MACE-MPA-0 (machine-learned potential) predicts that trigonal ordered Ga0.5In0.5N in P3m1, No. 156 has a lowest optical phonon at the zone centre (negative if imaginary) of 101.5 cm⁻¹.

PBE predicts that tetragonal InLiO in P4/mmm, No. 123 has a lowest optical phonon at the zone centre (negative if imaginary) of 78.35 cm⁻¹.

PET-OMat-S (machine-learned potential) predicts that tetragonal WSi2 in I4/mmm (-0.75% biaxial strain in the (100) plane) has a lowest optical phonon at the zone centre (negative if imaginary) of 256.9 cm⁻¹.

PET-OMat-S+D3(BJ) (machine-learned potential) predicts that Sb2Te3 in R-3m (+2% biaxial strain in the (0001) plane, other dimensions held) has a lowest optical phonon at the zone centre (negative if imaginary) of 47.79 cm⁻¹.

SevenNet-l3i5 (machine-learned potential) predicts that cubic Li2AuGa in F-43m, No. 216 has a lowest optical phonon at the zone centre (negative if imaginary) of 97.10 cm⁻¹.

SevenNet-0 (machine-learned potential) gives Cu2InAlO4 in C2/m (+0.5% biaxial strain in the (001) plane) a lowest optical phonon at the zone centre (negative if imaginary) of 99.94 cm⁻¹.

AM05 predicts that trigonal MgSiAs2 in P3m1, No. 156 has a lowest optical phonon at the zone centre (negative if imaginary) of 50.85 cm⁻¹.

PBE predicts that AlB2-type MgB2 has a lowest optical phonon at the zone centre (negative if imaginary) of 332.4 cm⁻¹.

CHGNet 0.3.0 (machine-learned potential) gives SiGe in P-6m2 (+1.6% biaxial strain in the (10-10) plane) a lowest optical phonon at the zone centre (negative if imaginary) of 30.85 cm⁻¹.

PET-MAD-S 1.6 (machine-learned potential) gives antiperovskite Sr3SnO in Pm-3m (-3% uniaxial strain along [110], other dimensions held) a lowest optical phonon at the zone centre (negative if imaginary) of 87.99 cm⁻¹.

MACE-MPA-0 (machine-learned potential) gives tetragonal ordered IrSi0.25Ge0.75 in I4mm, No. 107 a lowest optical phonon at the zone centre (negative if imaginary) of 18.18 cm⁻¹.

SevenNet-0+D3(BJ) (machine-learned potential) gives hexagonal ordered GaTe0.5Se0.5 in P-6m2, No. 187 (uniaxial [1-100] strain of +1.6%) a lowest optical phonon at the zone centre (negative if imaginary) of 16.71 cm⁻¹.